Simulation summary

Q: What does HSE give for an Al_Si-V_C pair in 3C-SiC (3C polytype, charge 0, spin 1/2, about Cs symmetry, nucleus: C with 4 Si at 1.87 to 1.89 Å, 1.87 Å from the atom with the most spin, mean of 2 alike)?
A: The principal ¹³C hyperfine coupling constant of smallest magnitude is 14.7 MHz, the principal ¹³C hyperfine coupling constant of intermediate magnitude is 14.9 MHz, the principal ¹³C hyperfine coupling constant of largest magnitude is 28.1 MHz and the part of the ¹³C hyperfine constant a_iso due to core-electron spin polarization is -3.92 MHz.